Simulation summary

At the DFT (PBEsol) level, Pd3NiGe4 (Pm, monoclinic) shows a density of states within about 0.4 eV of the Fermi level of 0.306 states/eV per atom.
According to DFT (PBEsol), Ni2CuAl3 (P4/mmm, tetragonal) has a density of states within about 0.4 eV of the Fermi level of 0.300 states/eV per atom.
At the r2SCAN meta-GGA level, the point defect Bi(V) in Zr3VN4 (R-3m, rhombohedral) (1 of 4 replaced) shows a density of states within about 0.4 eV of the Fermi level of 0.357 states/eV per atom, a spin polarisation near the Fermi level of 18.99 %, a net spin moment of the cell of 6.769 μB and a largest spin moment on one atom of 2.086 μB.
At the WC level, Heusler FeCo2Ge (Fm-3m) shows a density of states within about 0.4 eV of the Fermi level of 1.157 states/eV per atom, a spin polarisation near the Fermi level of -66.34 % and a largest spin moment on one atom of 2.781 μB.
According to SOGGA, Y5Ir2Ga (Fmmm, orthorhombic) has a density of states within about 0.4 eV of the Fermi level of 0.950 states/eV per atom.
According to DFT (PBEsol), Fe11Co (P-6m2) has a density of states within about 0.4 eV of the Fermi level of 1.328 states/eV per atom.
At the HISS level, the point defect Sb(Se) (next to 1 Hf and 2 Ta) in TiHf2TaSe8 (C2/m, monoclinic) (1 of 24 replaced) shows a density of states within about 0.4 eV of the Fermi level of 0.235 states/eV per atom.
According to LDA+U+SOC, CmCd3O4 (Pm-3m) (remark: doubtful) has a density of states within about 0.4 eV of the Fermi level of 0.127 states/eV per atom.
According to optB88-vdW, Te substituting for Se (site 1 of 3) in TaSn3S4Se4 (Pm) (1 in 8) has a density of states within about 0.4 eV of the Fermi level of 0.245 states/eV per atom.
At the r2SCAN meta-GGA level, the point defect As(Ru) in B2 RuSi (1 of 16 replaced) shows a density of states within about 0.4 eV of the Fermi level of 0.214 states/eV per atom.
According to vdW-DF-cx, Pd6Sn2Te (P-62m, hexagonal) has a density of states within about 0.4 eV of the Fermi level of 0.363 states/eV per atom.
According to HSE06 hybrid DFT, the point defect Al(B) (8-fold site) in CaW2B6 (Immm, orthorhombic) (1 of 18 replaced) has a density of states within about 0.4 eV of the Fermi level of 0.241 states/eV per atom.